DFT results

[DFT-PBE] hafnium tungsten oxide (HfWO5) (space group I4mm, #107), at 3 GPa: volume strain εV = -2.342 %
[PBE+D3(BJ)] 1T-titanium diselenide (space group P-3m1, #164), at 1.5 GPa: volume strain εV = -3.084 %
[DFT-PBE] barium titanium lead oxide (Ba2TiPbO6) (space group P4/mmm, #123), at 15 GPa: volume strain εV = -9.025 %
[DFT-PBEsol] Zr-Ta-Cu compound ZrTaCu2 (space group P4mm, #99), at 2 GPa: volume strain εV = -1.187 %
[DFT-PBEsol] lead tin selenide (PbSnSe2) (space group R-3m, #166), at 4 GPa: volume strain εV = -6.186 %
[rev-vdW-DF2] SnZnSSe (space group P-6m2), at 2 GPa: volume strain εV = -9.221 %
[DFT-r2SCAN] hafnium rhodium germanide (HfRhGe) (space group P-62m, #189), at 6 GPa: volume strain εV = -2.855 %
[DFT-PBE] cadmium chromium oxide (Cd2CrO4) (space group I4/mmm, #139), at 15 GPa: volume strain εV = -7.780 %
[DFT-PBEsol] Ta4CN3 (space group R-3m, #166), at 2.5 GPa: volume strain εV = -0.757 %
[DFT-PBEsol] Lu-Au-Sn compound LuAuSn (space group P63mc, #186), at 3 GPa: volume strain εV = -3.082 %
[DFT-PBE] vanadium iron nickel silicide (VFeNiSi) (space group I-4m2, #119), at 16 GPa: volume strain εV = -6.395 %
[DFT-r2SCAN] Ag3AsSe3 (space group R3c, #161), at 4.5 GPa: volume strain εV = -11.03 %
[DFT-PBE] TaVSe5 (space group I4mm), at 3 GPa: volume strain εV = -7.805 %
[DFT-PBEsol] GeBiSbS4 (space group I-4m2), at 4 GPa: volume strain εV = -5.402 %
[rev-vdW-DF2] AlBN2 (space group P-62m, #189), at 2 GPa: volume strain εV = -5.001 %
[DFT-PBEsol] ordered Cd0.5Zn0.5Se (space group P3m1, #156), at 2 GPa: volume strain εV = -3.246 %
[PBE+D3(BJ)] lead zirconium nitride (PbZrN2) (space group P3m1, #156), at 6 GPa: volume strain εV = -9.698 %
[PBE+D3(BJ)] trigonal selenium, at 1.5 GPa: volume strain εV = -5.160 %
[DFT-PBEsol] zinc gold aluminum oxide (ZnAuAlO4) (space group R3m, #160), at 4 GPa: volume strain εV = -2.084 %
[DFT-PBEsol] lead tin cadmium selenide (PbSnCdSe3) (space group I4mm, #107), at 2 GPa: volume strain εV = -3.330 %
[rev-vdW-DF2] PbSi3C2Ge2 (space group P3m1, #156), at 6 GPa: volume strain εV = -6.281 %
[DFT-PBEsol] barium zirconium titanium oxide (Ba2ZrTiO6) (space group P4/mmm, #123), at 16 GPa: volume strain εV = -7.569 %
[DFT-PBE] Ba3TiO5 (space group I4/mcm), at 8 GPa: volume strain εV = -9.195 %
[DFT-PBEsol] layered perovskite TiLaKO4, at 7.5 GPa: volume strain εV = -5.911 %